First-principles data

formula; space group; system; method; remark; result
Ti7AgC8; P4/mmm; far pair; revTPSS; -; electronic density of states near the Fermi level (within about 0.4 eV) 0.235 states/eV per atom
Fe3SrBa2O9; #164; -; PET-OMat-S (machine-learned potential); -; "VRH shear modulus G 78.72 GPa; VRH-averaged elastic modulus E 193.6 GPa; largest normal-mode wavenumber at the simulation cell's Brillouin-zone center 465.4 cm⁻¹; formation energy referenced to the Pm-3m phases of BaFeO3 and SrFeO3 5.996 meV per atom; polycrystalline Poisson's ratio ν (Hill average) 0.230; aggregate compressional wave velocity VP 6.176 km/s"
SnW2S4Se2; -; neutral W vacancy (V_W) (next to 3 S and 3 Se) in a sheet, periodic cell with 27 atoms; DFT-PBEsol; doubtful; E_vac − E_CBM 5.06 eV
AlGa2Sb3; #157; Bi substitutional on Sb (Bi_Sb) (next to 4 Ga), 1 in every 18 substituted; DFT-PBEsol; -; ΔE_sub 0.41 eV
MgCdZn2O4; R3m; neutral Cd vacancy, 32-atom cell; DFT-PBEsol; doubtful: the moment doesn't fit the electron count, so bands are partly filled on this k-mesh; "M_tot per cell 1.748 μB; maximum atom-resolved spin moment 0.341 μB"
Ta5Pd; Cmmm; (010) surface, 20.2 Å film; EAM (force field); -; surface energy γ 2.20 J/m^2
Zn3V2O8; Cmce; Ir substituting for Zn (site 2 of 2), 1 in 6; DFT-r2SCAN; -; ΔE_sub 3.74 eV
Be3ZnCd2Se3Te3; P31m; (10-10) surface, 12.2 Å film; PBEsol+D3(BJ); doubtful: it includes the strain energy of another functional's geometry; surface energy γ 0.69 J/m^2
ordered Mn3Ge0.5Si0.5; #123; neutral Mn vacancy (V_Mn) (next to 4 Ge and 8 Mn), periodic cell with 32 atoms; DFT-PBEsol; -; "electronic density of states near the Fermi level (within about 0.4 eV) 1.180 states/eV per atom; spin polarization ratio near the Fermi energy 40.28 %; M_tot per cell 37.58 μB; maximum atom-resolved spin moment 1.850 μB"
VMg4O5(001) surface; #87; film thickness 8.5 Å; r2SCAN+D3(BJ)-ATM; not the ground state; surface energy γ 1.34 J/m^2
Cu3NiAl4; P4/mmm; -; MACE-MPA-0 (machine-learned potential); -; "VRH shear modulus G 35.29 GPa; VRH-averaged elastic modulus E 97.39 GPa; elastic constant C11 144.9 GPa; elastic constant C12 129.6 GPa; elastic constant C13 129.2 GPa; elastic constant C33 151.6 GPa"
CuRu2Ti3(101) surface; #123; film thickness 8.7 Å; HSEsol; doubtful: it includes the strain energy of another functional's geometry; surface energy γ 2.89 J/m^2
Mo3WNb; #107; -; PET-OMat-S (machine-learned potential); -; "elastic constant C44 84.66 GPa; polycrystalline Poisson's ratio ν (Hill average) 0.316; aggregate compressional wave velocity VP 5.727 km/s; isotropic aggregate VS 2.971 km/s; Debye temperature from elastic wave velocities 390.2 K"
Ga6AuRu5(001) surface; #71; film thickness 6.4 Å; TM; doubtful; electronic density of states near the Fermi level (within about 0.2 eV) 0.923 states/eV per atom
Ta4N5; #87; -; r2SCAN+SOC; -; theoretical band-gap energy 0.00 eV
Ir5Ge7; #107; neutral Ge-on-Ir antisite defect (Ge_Ir) (10-fold site), Ge-rich limit, 36-atom supercell; rev-vdW-DF2; doubtful: it includes the strain energy of another functional's geometry; defect formation energy 0.99 eV
Ca3PClBr2; #123; -; DFT-HSE06; -; formation energy -2.01 eV per atom
ordered Ga0.75In0.25As0.75Sb0.25; #8; -; DFT-r2SCAN; -; average volume per atom 25.7 Å3/atom
InScZn2K2Cl12; #5; -; DFT-HSE06; -; formation energy -1.68 eV per atom
NbVO4(001) surface; #88; film thickness 7.6 Å; HISS; -; net spin moment 0.33 Bohr magnetons per atom
Ta5Si3 (pentatantalum trisilicide); #69; Pt substitutional on Si (Pt_Si) (10-fold site), 1 in every 12 substituted; DFT-r2SCAN; -; electronic density of states near the Fermi level (within about 0.4 eV) 0.317 states/eV per atom
CaMg2Zn9; C2/m; neutral Mg vacancy, 36-atom cell; DFT-r2SCAN; -; electronic density of states near the Fermi level (within about 0.4 eV) 0.268 states/eV per atom
AuNiMn4N2; #187; -; DFT-r2SCAN; doubtful; formation energy -0.29 eV per atom
RuScSi; #189; -; DFT-r2SCAN; -; formation energy -0.98 eV per atom